First-principles data

| Formula | System | Theory | Remark | Result |
|---|---|---|---|---|
| free-standing HfO<sub>2</sub> slab (parent phase: polar orthorhombic Pca21, orientation: (110), cation layers: 16) | bulk polarization along c, pristine surfaces | r²SCAN+rVV10 | not checked against measurements | mean nearest-neighbor cation–anion distance in cation layer 1 from the surface (two-face average) 2.061 Å; mean nearest-neighbor cation–anion distance in cation layer 2 from the surface (two-face average) 2.126 Å; mean nearest-neighbor cation–anion distance in cation layer 3 from the surface (two-face average) 2.126 Å; mean nearest-neighbor cation–anion distance in cation layer 4 from the surface (two-face average) 2.131 Å; mean nearest-neighbor cation–anion distance in cation layer 5 from the surface (two-face average) 2.130 Å; mean nearest-neighbor cation–anion distance in cation layer 6 from the surface (two-face average) 2.130 Å |
| free-standing α-Al<sub>2</sub>O<sub>3</sub>(11-20) thin film (corundum, R-3c, 6 cation layers) | reference cell for hkl: 4.8 × 4.8 × 13.0 Å, adsorbate loading per face: 4 HF per 36 Å² | r²SCAN+rVV10 | not checked against measurements | mean nearest-neighbor cation–anion distance in cation layer 1 from the surface (two-face average) 1.858 Å; mean nearest-neighbor cation–anion distance in cation layer 2 from the surface (two-face average) 1.898 Å; mean nearest-neighbor cation–anion distance in cation layer 3 from the surface (two-face average) 1.898 Å |
| freestanding (201)-oriented antipolar Pbca ZrO<sub>2</sub> thin film with a thickness of 8 cation layers | reference cell for hkl: 10.1 × 5.3 × 5.1 Å, adsorbate loading per face: 3 H<sub>2</sub>O per 75 Å² | r²SCAN+rVV10 | not checked against measurements | mean nearest-neighbor cation–anion distance in cation layer 1 from the surface (two-face average) 2.114 Å; mean nearest-neighbor cation–anion distance in cation layer 2 from the surface (two-face average) 2.151 Å; mean nearest-neighbor cation–anion distance in cation layer 3 from the surface (two-face average) 2.150 Å; mean nearest-neighbor cation–anion distance in cation layer 4 from the surface (two-face average) 2.149 Å |
| isolated slab of 6 cation layers cut parallel to the (001) plane of β-Ga<sub>2</sub>O<sub>3</sub> (space group C2/m) | indexed with a = 12.2 Å, b = 3.0 Å, c = 5.8 Å, (2×1) slab, each surface with 4 adsorbed HF per 37 Å² | r²SCAN+rVV10 | not checked against measurements | mean nearest-neighbor cation–anion distance in cation layer 1 from the surface (two-face average) 1.912 Å; mean nearest-neighbor cation–anion distance in cation layer 2 from the surface (two-face average) 1.930 Å; mean nearest-neighbor cation–anion distance in cation layer 3 from the surface (two-face average) 1.930 Å |
| free-standing (01-11) film of 2 cation layers cut from hexagonal (P-3m1) La2O3 | indices based on a 3.9 × 3.9 × 6.1 Å unit cell, bare surfaces | r²SCAN+rVV10 | not checked against measurements | mean nearest-neighbor cation–anion distance in cation layer 1 from the surface (two-face average) 2.399 Å |
| isolated slab with 3 metal-atom layers built from bulk P42/nmc Hf<sub>0.5</sub>Zr<sub>0.5</sub>O<sub>2</sub> in the (101) orientation | Miller indices referred to a 3.6 × 3.6 × 5.2 Å cell, alternating Hf and Zr planes, 4 H<sub>2</sub>O adsorbed per 45 Å² cell on each surface | r²SCAN+rVV10 | not checked against measurements; it may have no barrier to the lower form; sensitive to the arrangement of H; only metastable | mean bond length in cation plane 1 from the higher-E<sub>vac</sub> surface 2.121 Å; mean bond length in cation plane 2 from the higher-E<sub>vac</sub> surface 2.140 Å; mean bond length in cation plane 3 from the higher-E<sub>vac</sub> surface 2.119 Å |
| a free-standing (001) film of 6 cation layers cut from anatase (I41/amd) TiO2 | 2×2 cell, with 1 H2O taken up on each face per 57 Å² cell | r²SCAN+rVV10 | not checked against measurements | mean nearest-neighbor cation–anion distance in cation layer 1 from the surface (two-face average) 1.873 Å; mean nearest-neighbor cation–anion distance in cation layer 2 from the surface (two-face average) 1.944 Å; mean nearest-neighbor cation–anion distance in cation layer 3 from the surface (two-face average) 1.945 Å |